Computed values

Al$_{4}$As$_{3}$Bi$_{2}$In [Imm2, no. 44], on the lattice of InAl4As3Sb2 / DFT-PBEsol / calculated smallest direct gap 0.267 eV
O$_{6}$Ra$_{2}$SnZr [Fm$\bar{3}$m, no. 225], -1% biaxial strain in the (001) plane / LC-ωPBE / calculated smallest direct gap 11.41 eV
Cd$_{2}$S$_{3}$SeZn$_{2}$ [Cmm2, no. 35], +1.2% uniaxial strain along [010] / WC / calculated smallest direct gap 1.071 eV
AlB3N4 [Cm] / RS-DDH / calculated smallest direct gap 4.797 eV
GaMgO$_{4}$Y [Imma, no. 74] / evGW0@r²SCAN / calculated smallest direct gap 5.007 eV
GaN$_{5}$Sc$_{4}$ [R$\bar{3}$m, no. 166] / vdW-DF / calculated smallest direct gap 1.434 eV
Mg3ZnSe4 [P-43m] / GLLB-SC / calculated smallest direct gap 3.958 eV
As$_{4}$GeSTe$_{6}$ [P$\bar{3}$m1, no. 164] / rVV10 / calculated smallest direct gap 0.346 eV
N$_{6}$Sr [Fddd, no. 70], at 5 GPa / MN12-SX / calculated smallest direct gap 5.107 eV
Pb5Te3SSe [Cm] / optB88-vdW / calculated smallest direct gap 0.824 eV
cadmium carbodiimide [I$\bar{4}$2d, no. 122], on the lattice of ZnCN2 / DD-RSH-CAM (remark: doubtful: a control may not isolate what it is meant to, or may not be quite as described) / calculated smallest direct gap 4.771 eV
GaIn$_{2}$N$_{5}$Y$_{2}$ [R$\bar{3}$m, no. 166], on the lattice of Sc2In2GaN5 / DFT-PBEsol / calculated smallest direct gap 1.810 eV
Br$_{4}$Li$_{2}$Pb [C2/m, no. 12] / DD-RSH-CAM+SOC / calculated smallest direct gap 4.897 eV
cesium metaniobate [P4mm, no. 99] / DFT-HSE06 / calculated smallest direct gap 3.915 eV
LuGe2TaO8 [I-4], on the lattice of ScGe2TaO8 / DFT-r2SCAN / calculated smallest direct gap 4.052 eV
CdBeSSe [P-4m2] / evGW0@r²SCAN / calculated smallest direct gap 3.119 eV